Simulation summary

cubic TlAgCsFrCl6 in F-43m was studied in PET-MAD-S 1.6 (machine-learned potential), where its mean atomic volume equals 29.6 A^3/atom.
tetragonal TlZnSr4 in P4/mmm was studied in HSE12s, where its mean atomic volume equals 40.5 A^3/atom.
monoclinic SnAg4Cu in C2/m was studied in r²SCAN, where its mean atomic volume equals 17.4 A^3/atom.
cubic GaCuLaCa in F-43m was studied in PET-MAD-S 1.6 (machine-learned potential), where its mean atomic volume equals 24.3 A^3/atom.
Within HISS, V2S3 in R-3c (at 2 GPa) is found to have a mean atomic volume of 14.7 A^3/atom.
tetragonal GaInS2 in I4/mcm was studied in r²SCAN, where its mean atomic volume equals 23.5 A^3/atom.
Within GGA-PBEsol, Hg2Zn5STe6 in R3m is found to have a mean atomic volume of 28.4 A^3/atom.
CuPt-ordered InGaP2 in R3m (+3% biaxial strain in the (10-10) plane) was studied in GGA-PBEsol, where its mean atomic volume equals 23.6 A^3/atom.
Within vdW-DF2, hexagonal Ni2Rh3Ti3B in P-62m is found to have a mean atomic volume of 13.7 A^3/atom.
Within PET-MAD-S 1.6 (machine-learned potential), triclinic GaPSSe3 in P1 (biaxial ε_∥ = +0.5%, (001) plane) is found to have a mean atomic volume of 25.9 A^3/atom.
monoclinic WTiC in Cm was studied in r²SCAN, where its mean atomic volume equals 12.5 A^3/atom.
Within PET-OMat-S (machine-learned potential), tetragonal Hg2Cd2BeSe5 in I-4m2 is found to have a mean atomic volume of 27.4 A^3/atom.